Calculated properties

Task: estimate the r2SCAN+U result for Ca$_{3}$Cd$_{3}$CoO$_{8}$ (R-3m).
Answer: atomic volume 13.4 Å3/atom

Task: estimate the r2SCAN+rVV10 result for Ba$_{2}$Ca$_{2}$BiSbN (I4mm).
Answer: abs(C$_{Q}$) for Bi 61.0 MHz, highest zero-field quadrupole resonance frequency of the Bi nuclei 10.2 MHz, principal component of the electric field gradient at the antimony site 5.06 ×10²¹ V/m², Sb quadrupolar asymmetry parameter η$_{Q}$ 0.00, abs(C$_{Q}$) for Sb 66.4 MHz and highest zero-field quadrupole resonance frequency of the Sb nuclei 19.9 MHz

Q: What does r2SCAN shifted to the HSE06 gap give for Na$_{3}$SbS$_{3}$ (P2$_{1}$3)?
A: The static refractive index n(0) is 2.23, the optical dielectric constant is 4.97, the index of refraction at 589 nm is 2.39, the Abbe number V$_{d}$ is 9.4, the lowest photon energy with direct absorption coefficient α$_{dir}$ ≥ 1 μm⁻¹ is 3.33 eV and the calculated energy difference ΔE (absorption onset minus band gap) is 0.11 eV.

Task: estimate the r²SCAN result for Y$_{2}$Mo$_{4}$Cu$_{3}$C$_{3}$ (C2/c).
Answer: ⟨q$_{Bader}$⟩(Y) 1.69 e, ⟨q$_{Bader}$⟩(Mo) 0.83 e, ⟨q$_{Bader}$⟩(Cu) -0.66 e and ⟨q$_{Bader}$⟩(C) -1.57 e

Task: estimate the r²SCAN result for Sr$_{2}$AgAu (P2$_{1}$/m).
Answer: principal component of the electric field gradient at the silver site 5.66 ×10²¹ V/m² and Ag quadrupolar asymmetry parameter η$_{Q}$ 0.76

Q: What does r2SCAN+rVV10 give for FrCeAgTe$_{3}$ (P2$_{1}$/m)?
A: The energy above the hull (EAH) is 38 meV/atom, the ρ is 6.14 g/cm³ and the ΔE$_{f}$ with SOC is -1.113 eV per atom.

Task: estimate the r²SCAN result for Y$_{5}$Pd$_{2}$Bi (I4/mcm).
Answer: Fermi-level density of states 0.71 per eV per atom

Task: estimate the r²SCAN result for Dy2Au2Sn (P42/mnm).
Answer: compression modulus 88 GPa

Task: estimate the r²SCAN result for α-Al$_{4}$SiC$_{4}$.
Answer: stiffness coefficient c$_{11}$ 382 GPa, stiffness coefficient c$_{12}$ 120 GPa, stiffness coefficient c$_{13}$ 53.6 GPa, stiffness coefficient c$_{33}$ 403 GPa and stiffness coefficient c$_{44}$ 121 GPa

Task: estimate the r²SCAN result for Hf$_{2}$PdCu (P4/mmm).
Answer: reflectivity at 450 nm 45 %, reflectivity at 550 nm 51 %, reflectivity at 633 nm 61 % and reflectivity at 650 nm 62 %

Q: What does r2SCAN+rVV10 give for NH$_{4}$ReCl$_{6}$ (C2/c)?
A: The atomic volume is 16.8 Å3/atom.

Task: estimate the r²SCAN result for Ca4Mg3Ag (P4/mmm).
Answer: width of the energy range where the principal components of Re ε differ in sign 0.00 eV and average interband ε₂ between 800 and 2500 nm 8.8